DFT results

Task: estimate the r²SCAN+rVV10 result for CuPd(110)/Li-terminated γ-LiAlO2-type LiAlO2(101) (remark: this method failed a lab check: a work of adhesion's change between two substrates).
Answer: W_sep 0.75 J/m2, adhesion energy W_ad (capped at twice the metal's surface energy) 0.75 J/m2 and contact angle (CA) 128 deg

Task: estimate the r²SCAN+rVV10 result for ZnSnP2(110)/CdSiAs2(110) (remark: not checked against measurements).
Answer: ΔE_v (ZnSnP2 relative to CdSiAs2) -0.07 eV and ΔE_c (ZnSnP2 relative to CdSiAs2) 0.11 eV

Task: estimate the r²SCAN+rVV10 result for Cd(0001) on a hexagonal CdSe(0001)A substrate.
Answer: d_min (film–substrate) 2.99 Å and potential step due to the interface dipole -0.52 eV

Task: estimate the r²SCAN+rVV10 result for RuAl(110)/rhombohedral trifluoride-type AlF3(01−12) (remark: this method failed a lab check: a work of adhesion's change between two substrates).
Answer: W_sep 0.42 J/m2, adhesion energy W_ad (capped at twice the metal's surface energy) 0.42 J/m2 and contact angle (CA) 148 deg